HSE06 predicts that Mg-site Cu (Cu$_{\mathrm{Mg}}$) in MgO in Fm$\bar{3}$m, #225 (charge +1, spin 1, about Oh symmetry, nucleus: Cu with 6 O at 2.03 Å, part of the defect and with the most spin) (remark: transition-metal guests' couplings missed their lab check; the orbital term is left out, and may be large) has an axial ⁶³Cu hyperfine coupling b (A∥ = a + 2b) of 0.00 MHz.